DFT results

* a-SiO2 with a surface OH coverage of 4.1 per nm², reaction O-H* + HfCp2Me2 → O-Hf(C5H5)2Me* + CH4 (HfCp2Me2 = bis(cyclopentadienyl)dimethylhafnium), lateral cell area: 1.45 nm²: optB88-vdW//r²SCAN+rVV10 (remark: r2SCAN+rVV10 missed its lab check on barriers; a lower path may exist; one patch of a glass that a learned potential made; the slab has a lower form) activation barrier (from the adsorbed state) 0.38 eV, transition-state energy (relative to the separated reactants) -1.05 eV
* H/Si(001)-(2×1), H-covered everywhere but the reaction site, reaction GaCl3(g) → GaCl2* + Cl* (dissociative adsorption) at neighbouring atoms of two dimers in one row (bare Si and bare Si), 2.36 nm² slab cell: r²SCAN+rVV10 (remark: this method missed its lab check on barriers; no saddle was found) activation barrier (from the start of the path) 0.00 eV
* H/Si(001)-(2×1), H-covered everywhere but the reaction site, reaction H2O(g) → OH* + H* (dissociative adsorption) at the two atoms of one dimer (bare Ge and bare Ge), 2.36 nm² slab cell: ωB97M-V//r²SCAN+rVV10 with a CCSD(T) cluster correction (remark: r2SCAN+rVV10 missed its lab check on barriers) activation barrier (from the adsorbed state) 0.81 eV, transition-state energy (relative to the separated reactants) 0.25 eV, reverse barrier 1.73 eV
* hydroxylated (0001) surface of α-Al2O3 with a bridging OH density of 15.3 nm⁻², reaction O-AlMe(OiPr)* → O-AlHMe* + Me2C=O (β-hydride elimination; following O-H* + AlMe2(OiPr) → O-AlMe(OiPr)* + CH4; the grafted Al is bonded to one O and one OH of the surface), 1.37 nm² slab cell: r²SCAN+rVV10 (remark: not checked against measurements; a lower path may exist) activation barrier 2.33 eV, reverse barrier (from the adsorbed products) 0.44 eV, overall barrier (largest rise from any state to a later one, desorption included) 2.55 eV
* a-Ta2O5 with a surface OH coverage of 4.7 per nm², reaction O-H* + RuO4 → O-RuO3(OH)*, lateral cell area: 1.27 nm²: rev-vdW-DF2//r²SCAN+rVV10 (remark: r2SCAN+rVV10 missed its lab check on barriers; a lower path may exist; one patch of a glass that a learned potential made; the slab has a lower form) activation barrier (from the adsorbed state) 1.39 eV, transition-state energy (relative to the separated reactants) 0.86 eV
* NH2/NH-terminated amorphous Si3N4 (4.3 NH2/nm², 4.3 NH/nm²), reaction N-H* + SiH3(NiPr2) → N-SiH2(NiPr2)* + H2 (SiH3(NiPr2) = (diisopropylamino)silane), lateral cell area: 1.16 nm²: r²SCAN+rVV10 (remark: this method missed its lab check on barriers; a lower path may exist; its edge-sharing tetrahedra may be unusually reactive; one patch of a glass that a learned potential made; the slab has a lower form) activation barrier (from the adsorbed state) 1.32 eV, transition-state energy (relative to the separated reactants) 0.64 eV
* clean TiN(100), reaction Ru(EtCp)(dmpd) → Ru(dmpd)* + EtCp* (Ru(EtCp)(dmpd) = (2,4-dimethylpentadienyl)(ethylcyclopentadienyl)ruthenium) at a full inhibitor layer of trimethoxy(propyl)silane (bound by Si(nPr)(OMe)3 → SiC5H13O2* + CH3O*; 1.7 per nm²), lateral cell area: 1.78 nm²: rev-vdW-DF2//r²SCAN+rVV10 (remark: not checked against measurements; from a constrained structure, not a true saddle; its electronic state is in doubt) activation barrier (from the adsorbed state) 3.52 eV
* clean GaAs(110) surface, etch step HCl(g) → Cl (on 1 Ga) + H (on 1 As) (HCl splitting its H-Cl bond, starting over Ga and As), periodic slab with a lateral area of 1.35 nm²: r²SCAN+rVV10 (remark: not checked against measurements; a barrierless path may exist; a lower path may exist) activation barrier (from the adsorbed state) 0.37 eV, transition-state energy (relative to the separated reactants) 0.04 eV, reverse barrier 1.34 eV, overall barrier (largest rise from any state to a later one) 0.37 eV
* germanium (100) surface in the 2×1 reconstruction with one hydrogen atom at each end of every dimer, etch step (*Ge)2(*GeH)GeH + H2O(g) + H2O(g) → (*Ge)(*GeH)GeH(OH) + *GeH + H2O(g) (H2O breaking the Ge-Ge back bond, with a second H2O as the proton's relay), periodic slab with a lateral area of 1.28 nm²: r²SCAN+rVV10 (remark: this method missed its lab check on barriers) activation barrier (from the adsorbed state) 1.90 eV, transition-state energy (relative to the separated reactants) 1.22 eV, reverse barrier (from the adsorbed products) 0.94 eV, overall barrier (largest rise from any state to a later one, desorption included) 1.90 eV
* NH2/H-terminated AlN(10-10) (one NH2 per surface Al, one H per surface N), reaction N-H* + GaMe3 → N-GaMe2* + CH4 (first ligand exchange), periodic cell with a 0.93 nm² cross section: rev-vdW-DF2//r²SCAN+rVV10 (remark: r2SCAN+rVV10 missed its lab check on barriers) activation barrier (from the adsorbed state) 1.34 eV, transition-state energy (relative to the separated reactants) 0.46 eV, reverse barrier (from the adsorbed products) 1.13 eV
* clean Ru(0001) surface, reaction TaCl5 → TaCl4* + Cl*, lateral cell area: 1.01 nm²: RPBE//r²SCAN+rVV10 (remark: r2SCAN+rVV10 missed its lab check on barriers) activation barrier (from the adsorbed state) 0.11 eV, transition-state energy (relative to the separated reactants) -1.14 eV
* fluorinated (-111) surface of monoclinic HfO2 with 18.3 F atoms per nm², ligand transfer F* + Al(C2H5)3 → C2H5* + AlF(C2H5)2, which hands C2H5 to a top Hf atom (originally bonded to 5 F and 3 O), lateral cell area of 1.31 nm²: RPBE//r²SCAN+rVV10 (remark: r2SCAN+rVV10 missed its lab check on barriers; a higher saddle may lie on the way; the starting site has a lower form; the surface is metastable, as it has a lower form) activation barrier (from the adsorbed state) 0.78 eV, transition-state energy (relative to the separated reactants) 1.07 eV, reverse barrier (from the adsorbed products) 2.18 eV, overall barrier (largest rise from any state to a later one, desorption included) 1.51 eV
* clean w-ZnO(10-10), reaction Hf(NEtMe)4 → Hf(NEtMe)3* + NEtMe* (dissociative adsorption), 1.34 nm² slab cell: RPBE//r²SCAN+rVV10 (remark: r2SCAN+rVV10 missed its lab check on barriers; a higher saddle may lie on the way; a lower path may exist; crowded by its periodic images; other bonds change too; the saddle covers only a later part of the step) activation barrier (from the adsorbed state) 1.18 eV, transition-state energy (relative to the separated reactants) 0.79 eV, reverse barrier (from an intermediate) 0.45 eV
* a-Si:H (10% H, H12Si108 cell), reaction Si-Si + NH3 → Si-NH2 + H-Si of one molecule with one Si-Si bond, at one representative 2.36 Å bond, attacked Si coordinated to 4 Si, leaving Si coordinated to 4 Si at 88°, 102° and 111° to that bond: PBE0-D3(BJ) on r²SCAN+rVV10 geometries (remark: barely checked against measurements; a learned potential made the glass; other bonds change too; probably about 0.2 eV too low, to judge by coupled cluster on molecules; includes the molecule's move from another atom, where it may react more easily; a higher saddle may lie on the way) activation barrier (from the molecule's lowest state beside the bond) 2.16 eV
* a-WO3 with 4.1 OH/nm² (W native oxide model), reaction O-H* + Ru(EtCp)2 → O-Ru(EtCp)* + EtCpH (Ru(EtCp)2 = bis(ethylcyclopentadienyl)ruthenium), lateral cell area: 1.46 nm²: HSE06-D3(BJ)//r²SCAN+rVV10 (remark: r2SCAN+rVV10 missed its lab check on barriers; a lower path may exist; one patch of a glass that a learned potential made) activation barrier (from the adsorbed state) 1.12 eV, transition-state energy (relative to the separated reactants) -0.13 eV
* clean W(110) surface, reaction C6H18NSi2* + H2O → SiMe3(NHSiMe3) + OH* at a full inhibitor layer of hexamethyldisilazane (bound by SiMe3(NHSiMe3) → Si2C6H18N* + ½ H2; 2.0 per nm²), lateral cell area: 1.48 nm²: rev-vdW-DF2//r²SCAN+rVV10 (remark: r2SCAN+rVV10 missed its lab check on layers' densities and losses; a higher saddle may lie on the way; includes a rearrangement of the surface; some of the layer's molecules broke further as it was packed) activation barrier (from the adsorbed state) 0.80 eV
* amorphous Si2N2O (1.7 NH2/nm², 3.4 OH/nm², 3.4 NH/nm²), reaction N-H* + PCl3 → N-PCl2* + HCl, lateral cell area: 1.18 nm²: optB88-vdW//r²SCAN+rVV10 (remark: r2SCAN+rVV10 missed its lab check on barriers; its edge-sharing tetrahedra may be unusually reactive; one patch of a glass that a learned potential made; the saddle covers only part of the step; the slab has a lower form) activation barrier (from the adsorbed state) 0.90 eV, transition-state energy (relative to the separated reactants) 0.23 eV
* 1 ML H(fcc)/Co(0001), reaction SiMe3(NMe2) → SiMe3* + NMe2* (with further changes of bonds; SiMe3(NMe2) = (dimethylamino)trimethylsilane), lateral cell area: 0.84 nm²: r²SCAN+rVV10 (remark: this method missed its lab check on barriers) activation barrier (from the adsorbed state) 2.42 eV, transition-state energy (relative to the separated reactants) 1.78 eV